Computed values

crystal & case & method & remark & standard deviation over sites of the formation energy (charge +2) [eV] & standard deviation over sites of the formation energy (charge 0) [eV] \\
\hline
V_O with two trapped H atoms in a-InGaZnO4 quenched at 270 K/ps & Fermi level at the conduction band minimum, against ½O2 and ½H2 & HISS & a learned potential made the glass; not checked against measurements & 0.61 & 0.81 \\